Calculated properties

* 2H-silicon carbide, wurtzite-type initial configuration: PBE+D3(BJ) (remark: doubtful: it includes the strain energy of another functional's geometry) relative total energy (R3m phase taken as zero) 3.84 meV atom⁻¹